First-principles data

| crystal | space group | system | functional | result |
|---|---|---|---|---|
| Al3CoCuNi | Pm, No. 6 | -2.25% isotropic strain within the (010) plane | MACE-MPA-0 (machine-learned potential) | energy relative to the unstrained cell 6.607 meV/atom; mean in-plane stress, positive in tension -3.687 GPa |
| ordered Ga1.5Al0.5O3 | Cm, No. 8 | +2% [010] uniaxial strain, lateral dimensions fixed | DFT (PBEsol) | energy relative to the unstrained cell 4.046 meV/atom; uniaxial stress, positive in tension 6.599 GPa |
| hexagonal lanthanum oxysulfide | - | +1.2% isotropic strain within the (10-10) plane | SevenNet-0 (machine-learned potential) | energy relative to the unstrained cell 2.526 meV/atom; mean in-plane stress, positive in tension 1.669 GPa |
| zinc-blende cadmium sulfide | F-43m, No. 216 | -1.5% isotropic strain within the (110) plane | DFT (PBE) | energy relative to the unstrained cell 3.326 meV/atom; mean in-plane stress, positive in tension -1.277 GPa |
| iron digermanide (FeGe2) | Fmmm, No. 69 | -2% isotropic strain within the (110) plane | CHGNet 0.3.0 (machine-learned potential) | energy relative to the unstrained cell 4.494 meV/atom; mean in-plane stress, positive in tension -2.708 GPa |
| TiSi2TaC4 | P3m1 | -0.8% biaxial strain in the (11-20) plane | PET-OMAD-S (machine-learned potential) | energy relative to the unstrained cell 1.770 meV/atom; mean in-plane stress, positive in tension -3.003 GPa |
| Al2InP3 | P3m1, No. 156 | uniaxial strain ε = +1% along [1-100] | AM05 | energy relative to the unstrained cell 0.756 meV/atom; uniaxial stress, positive in tension 1.090 GPa |
| ordered GaSe0.875S0.125 | Cm, No. 8 | +0.75% shear, axes [100] and [010] | PET-OMat-S+D3(BJ) (machine-learned potential) | energy relative to the unstrained cell 0.130 meV/atom; shear stress 0.241 GPa |
| ordered NbMoSe2.5S0.5 | Pm, No. 6 | +1.6% isotropic strain within the (001) plane | PET-OMAD-S (machine-learned potential) | energy relative to the unstrained cell 3.813 meV/atom; mean in-plane stress, positive in tension 2.055 GPa |
| AlBNP | P-6m2, No. 187 | -2.4% isotropic strain within the (0001) plane | PBE+D3(BJ) | energy relative to the unstrained cell 32.61 meV/atom; mean in-plane stress, positive in tension -16.30 GPa |
| BiSbTe3 | - | 2D form, isotropic in-plane strain of +1.6% | PBEsol+D3 | energy relative to the unstrained cell 3.583 meV/atom; mean in-plane stress, positive in tension 1.212 N/m |
| Co2O4PdPt | P2/m, No. 10 | +0.75% isotropic strain within the (010) plane | PET-MAD-S 1.6 (machine-learned potential) | energy relative to the unstrained cell 1.899 meV/atom; mean in-plane stress, positive in tension 3.973 GPa |